Computed values

With HSE, we obtain for MgPbSnSe3 (No. 156) a computed band gap of 0.6 eV.
With GGA-PBEsol, we obtain for Ni(Co) (6-fold site) in Hf4Co7Ge6 (No. 229) (1 in 14) a substitution energy of 0.2 eV.
Calculations on a (11-20)-oriented WZ AlAs surface (14.0 Å film) with r²SCAN yield an ionization potential of 5.6 eV. In the lab, AlAs (F-43m) shows an ionisation energy of 6 eV.
Calculations on neutral Ti(Pt) (site 2 of 2) in TiPt3Se8 (No. 164) (36-atom cell) with r²SCAN yield a density of states within about 0.4 eV of the Fermi level of 0.285 states/eV per atom.
With HSE, we obtain for a (100) thin film of Ca2Au2Al (about 15 Å thick (on the ordered crystal's own axes), with Hg for the outermost Au) a density of states within about 0.2 eV of the Fermi level of 0.433 states/eV per atom.
Calculations on La4Sn2O (I4/mmm) with HSE yield a density of states within about 0.2 eV of the Fermi level of 1.003 states/eV per atom.
Calculations on a (10-10)-oriented Y3AsS2 surface (No. 164) (3.4 Å film) with GGA-PBEsol (remark: doubtful) yield a work function of 4.3 eV.
Calculations on neutral Sr(i) in SrPd4Si2 (No. 136) (28-atom cell, from the pure elements) with HSE (remark: doubtful: it includes the strain energy of another functional's geometry) yield a formation energy of 2.5 eV.
With GGA-PBEsol, we obtain for the (110) surface of HfCu2 (I4/mmm) (9.2 Å film) a surface energy of 1.7 J/m².
With GGA-PBEsol, we obtain for the (110) surface of Nb2VW (Fm-3m) (9.0 Å film) a density of states within about 0.2 eV of the Fermi level of 1.160 states/eV per atom.
Calculations on neutral V(Si) in YAuSi (No. 187) (36-atom cell, from the pure elements) with r2SCAN+SOC yield a formation energy of 2.0 eV.
With HSE, we obtain for P substituting for Sb in a sheet of GeSbTe3 (1 in 8) a density of states within about 0.4 eV of the Fermi level of 0.406 states/eV per atom.
With PET-OMat-S (machine-learned potential), we obtain for a neutral Pt-on-Ge antisite (7-fold site) in PdNi5PtGe4 (P3m1) (33-atom cell, from the pure elements) a formation energy of 1.3 eV.
Calculations on K(La) (site 3 of 3) in BaLa5Sb6 (No. 12) (1 in 15) with GGA-PBEsol yield a substitution energy of 3.4 eV.
Calculations on a (100)-oriented V3Mo3Al surface (No. 2) (10.2 Å film) with GGA-PBEsol yield a computed band gap of 0.0 eV.
With GGA-PBEsol, we obtain for Mn(Pd) (11-fold site) in Pd2Si (No. 157) (1 in 18) a substitution energy of 1.2 eV.
Calculations on neutral V(Ni) in PdNi2S4 (No. 141) (28-atom cell) with N12 yield a density of states within about 0.4 eV of the Fermi level of 0.615 states/eV per atom.
Calculations on the (110) surface of Rb2KOCl (Cmcm) (15.8 Å film) with HSE12s yield a computed smallest direct gap of 1.805 eV.
With GGA-PBEsol, we obtain for a (100)-oriented V2HfMoO8 surface (No. 35) (9.8 Å film) a surface energy of 0.9 J/m².
Calculations on CaMgNbN3 (No. 5) with HSE (remark: doubtful: it includes the strain energy of another functional's geometry) yield a formation energy of -1.1 eV per atom.
With HISS, we obtain for a (100)-oriented Mg2Cd3Te5 surface (No. 44) (6.9 Å film) (remark: doubtful: it includes the strain energy of another functional's geometry) a surface energy of 0.3 J/m².
With HSE, we obtain for Cd(Pd) in PdAu7 (No. 225) (1 in 4) a density of states within about 0.4 eV of the Fermi level of 0.233 states/eV per atom.
Calculations on the (010) surface of Au2Al (Cmc21) (8.8 Å film) with SevenNet-l3i5 (machine-learned potential) yield a surface energy of 0.8 J/m².
With r²SCAN, we obtain for neutral V(P) (site 3 of 4) in Ga5AlP6 (No. 25) (24-atom cell, from the pure elements) a formation energy of 3.9 eV.